First-principles data

- 3C-SiC, In substitutional on C (In(C)), q = +1, S = 2/2, without phonon–carrier scattering, n_def = 1×10²⁰ cm⁻³: r2SCAN + T-matrix and Boltzmann transport (remark: this method missed its lab check on dopants that give free carriers; the defect's scattering is probably a little low; leaves out scattering by the defect's spin or reorientation; may not be converged in the phonon mesh; rough, as its electronic state depends on the k-points) lattice thermal conductivity at 200 K 170 W/(m K), lattice thermal conductivity at 400 K 118 W/(m K), lattice thermal conductivity at 600 K 92.1 W/(m K)
- α-Al2O3 [R-3c, rhombohedral], Hf substitutional on Al (Hf(Al)), -1 charge state, 1 × 10²⁰ defects per cm³, excluding scattering by free carriers, isotropic average: HSE06 (partly with r2SCAN force constants) + T-matrix and Boltzmann transport (remark: the same calculation in r2SCAN missed its lab check on dopants that give free carriers; the defect's scattering is probably a little low; may not be converged in the phonon mesh) lattice thermal conductivity at 200 K 32.6 W/(m K), lattice thermal conductivity at 400 K 17.7 W/(m K), lattice thermal conductivity at 600 K 12.7 W/(m K)
- bixbyite In2O3 [Ia-3, cubic], Ru substitutional on In (Ru(In)), S6-symmetric In site, charge +2, 3 unpaired electrons, free-carrier scattering excluded, 1×10²⁰ defects cm⁻³: HSE06 (partly with r2SCAN force constants) + T-matrix and Boltzmann transport (remark: the same calculation in r2SCAN missed its lab check on dopants that give free carriers; the defect's scattering is probably a little low; leaves out scattering by the defect's spin or reorientation; the change in the bonds probably reaches beyond the atoms calculated) lattice thermal conductivity at 200 K 19.3 W/(m K), lattice thermal conductivity at 400 K 8.71 W/(m K), lattice thermal conductivity at 600 K 5.94 W/(m K)
- B3 AlSb, Co substitutional on Al (Co(Al)), q = -1, S = 3/2, without phonon–carrier scattering, n_def = 1×10²⁰ cm⁻³: PBEsol (partly with r2SCAN force constants) + T-matrix and Boltzmann transport (remark: the same calculation in r2SCAN missed its lab check on dopants that give free carriers; the defect's scattering is probably a little low; leaves out scattering by the defect's spin or reorientation) lattice thermal conductivity at 200 K 49.9 W/(m K), lattice thermal conductivity at 400 K 24.1 W/(m K), lattice thermal conductivity at 600 K 15.2 W/(m K)
- ZnTe [F-43m], N on Te's site, charge -1, no free-carrier scattering, 1e20 defects/cm³: PBEsol (partly with r2SCAN force constants) + T-matrix and Boltzmann transport (remark: the same calculation in r2SCAN missed its lab check on dopants that give free carriers; the defect's scattering is probably a little low) lattice thermal conductivity at 200 K 19.9 W/(m K), lattice thermal conductivity at 400 K 10.9 W/(m K), lattice thermal conductivity at 600 K 7.01 W/(m K)